Formula; Symmetry; Theory; Remark; Excess enthalpy over a mechanical mixture of Fm-3m TiC and Fm-3m TiSi [meV/atom]
Ti4Si3C; Pm-3m; RPA@r²SCAN; doubtful: the cell and its end members may not have kept one structure; 295.2